Sc2MgIr (P4/mmm)
functional: r²SCAN
remark: elastically unstable
ρ: 6.39 g cm⁻³

Mo₂MnCaO₈ (I4̄m2)
functional: r²SCAN+U
ρ: 4.09 g cm⁻³

CrB₂O₄ (C2/c)
functional: r²SCAN+U
remark: elastically unstable
ρ: 3.92 g cm⁻³

KBe₂B₃O₇ (Pmn2₁)
functional: r²SCAN
ρ: 2.30 g cm⁻³

Ca2Pt4P3 (I-4m2)
functional: r²SCAN
remark: elastically unstable
ρ: 9.86 g cm⁻³

Pt₉NiHf₂ (P4/mmm)
functional: r²SCAN
ρ: 19.3 g cm⁻³

ZnNa₃B₅O₁₀ (P2₁/c)
functional: r²SCAN
ρ: 2.72 g cm⁻³
experimental value: density = 2.668 g/cm³ (calculated from X-ray cell, X-ray diffraction)

V₂Nb₃Si₃ (P6₃/mcm)
functional: r²SCAN
ρ: 6.56 g cm⁻³

C₅H₃CuN₅O₂ (C2/c)
functional: r²SCAN+rVV10
ρ: 2.17 g cm⁻³

Cu₂Te₂Se₅ (C2/m)
functional: r²SCAN+rVV10
ρ: 5.68 g cm⁻³

TiZrCaSrO₆ (F4̄3m)
functional: r²SCAN
ρ: 4.70 g cm⁻³

C₁₆H₁₄OS (Pc)
functional: r²SCAN+rVV10
ρ: 1.39 g cm⁻³

CsC₂AsH₆Se₂ (C2/c)
functional: r²SCAN
remark: elastically unstable
ρ: 2.96 g cm⁻³

NbBaF₆ (R3̄m)
functional: r²SCAN
ρ: 2.99 g cm⁻³

La2Ga3Ge (P-6m2)
functional: r²SCAN
ρ: 6.58 g cm⁻³

SnCrF₄ (I4₁md)
functional: r²SCAN+U
ρ: 4.37 g cm⁻³

Mn₄LaP₁₂ (Im3̄)
functional: r²SCAN
ρ: 4.78 g cm⁻³

C₁₃H₉CoNO₅ (Imma)
functional: r²SCAN+rVV10
ρ: 1.71 g cm⁻³

Ag₂Mg₅Sc₄ (P2/m)
functional: r²SCAN
remark: elastically unstable
ρ: 3.48 g cm⁻³

NiPt5Sb (P4/mmm)
functional: r²SCAN
ρ: 16.6 g cm⁻³

In₂Te₂S (C2/m)
functional: r²SCAN+rVV10
ρ: 4.94 g cm⁻³

VTa₃Ca₃N₈ (R3̄m)
functional: r²SCAN
ρ: 7.39 g cm⁻³

Cr3Fe (Cmmm)
functional: r²SCAN
remark: elastically unstable
ρ: 6.80 g cm⁻³

C₁₄H₁₄AgN₅O₃ (P2/c)
functional: r²SCAN+rVV10
remark: elastically unstable
ρ: 1.87 g cm⁻³

C₆H₈CaO₇ (C2/m)
functional: r²SCAN+rVV10
remark: elastically unstable
ρ: 1.85 g cm⁻³

Ta₂Sr₃O₈ (R3̄m)
functional: r²SCAN
remark: elastically unstable
ρ: 6.11 g cm⁻³

SnSc₈ (I4/mmm)
functional: r²SCAN
ρ: 3.64 g cm⁻³

C₄H₁₀CoKN₂O₇ (P2/c)
functional: r²SCAN+U+rVV10
ρ: 2.06 g cm⁻³

Fr₂KC₂O₆ (C2/m)
functional: r²SCAN
ρ: 4.85 g cm⁻³

Co₄LaSi (Cmmm)
functional: r²SCAN
ρ: 7.56 g cm⁻³

La₂O₅Se (Pc)
functional: r²SCAN
ρ: 5.35 g cm⁻³

Zn₆MgY₂ (P3̄m1)
functional: r²SCAN
remark: elastically unstable
ρ: 5.88 g cm⁻³